Computed values

adatom of vanadium on free-standing monolayer 2H-WS2 by r2SCAN+rVV10 (remark: not checked against measurements) => E_form (neutral, bcc V reference) 2.96 eV